DFT results

Compound; Space group; Case; Method; Remark; Result; experimental value
zinc-blende gallium(III) phosphide; -; -; LDA; -; incompressibility 92 GPa; bulk modulus = 87.4 GPa (zincblende, EXAFS)
MnSSe; P2/m; -; rev-vdW-DF2; -; average nearest-neighbor distance around Se (CN = 3) 2.457 Å; -
Bi2SeTe2; -; sheet, two layers, parallel, Te over Te; MS2; doubtful; conduction band minimum below the vacuum level 5.22 eV; -
SrCaFe2O4; P4/mmm; superlattice, 1/1 stacking; PBE; -; theoretical VBM–CBM gap 0.00 eV; -
Au3CuSn2Sb2; P2; 2 + 2 superlattice; r2SCAN+rVV10; -; theoretical VBM–CBM gap 0.00 eV; -
InGaS2; -; freestanding sheet, double layer, interlayer rotation 180°, S at the Ga top site; PBE+D3(BJ); doubtful; conduction band minimum below the vacuum level 4.34 eV; -
hcp iridium; P63/mmc; -; PBE; -; "a 2.747 Å; cell length c 4.450 Å; ρ 21.95 g/cc; average nearest-neighbour interatomic distance 2.732 Å; average nearest-neighbor distance around Ir (CN = 12) 2.740 Å"; Ir (Fm-3m): density = 22.4 g/cm³ (298 K, rounded value)
Au2CuIn; Pmmm; -; MS2; doubtful: it includes the strain energy of another functional's geometry; formation energy per atom -0.12 eV per atom; -
Ti2Ta2Si3Ge; Pm; -; optB88-vdW; -; theoretical VBM–CBM gap 0.00 eV; -
MoSSe; -; freestanding sheet, two monolayers stacked with a 180° twist, sulfur over hollow sites; HSE06; doubtful; valence band maximum below the vacuum level 4.91 eV; -
Sb2Se2Te; -; freestanding sheet, double layer, interlayer rotation 180°, Se at the Te top site; LDA; -; valence band maximum below the vacuum level 5.23 eV; -
InSe; -; sheet, two layers, turned 180°, Se over Se; PBE+D3(BJ); -; conduction band minimum below the vacuum level 4.51 eV; -
L10 AgPd; P4/mmm; superlattice, 1/1 stacking; EAM (force field); -; average volume per atom 15.7 A^3/atom; -
TaNbMo2As4; Pm; superlattice, 1/1 stacking; PET-MAD-S 1.6 (machine-learned potential); -; average volume per atom 17.1 A^3/atom; -
AlGaCO; R3m; superlattice, 2/2 stacking; PBEsol; -; average volume per atom 11.9 A^3/atom; -
potassium aluminum tetrafluoride; I-4m2; -; rSCAN; -; hole effective mass (harmonic mean over directions) 3.576 m0; -
ZrTaGe2Si2; P2; superlattice, 2/2 stacking; PBEsol; -; mean density of states in a window of roughly ±0.4 eV centred on EF 0.288 states/eV per atom; -
Sc2GaN3; I4/mmm; -; PBEsol; -; electron effective mass 0.23 m0; -
platinum(IV) sulfide; -; freestanding sheet; HSE06@PBE; -; conduction band minimum below the vacuum level 4.32 eV; -
CrMoNi6; P21/m; 2 + 2 superlattice; AM05; not the ground state; magnetization M 0.00 μB per atom; -
Bi2Se2Te; -; freestanding sheet, two monolayers in the same orientation, selenium above tellurium; LAK; -; theoretical lowest direct band-gap energy E_dir 1.206 eV; -
Pb2STe; Pm; -; PBE; -; average volume per atom 33.2 A^3/atom; -
BaSrZrSnO6; Pmmm; superlattice, 1/1 stacking; PBE; doubtful; hole effective mass (harmonic mean over directions) 1.181 m0; -
Ti2PdPtGeSi; Pmm2; superlattice, 1/1 stacking; PBE; doubtful; electron effective mass 0.68 m0; -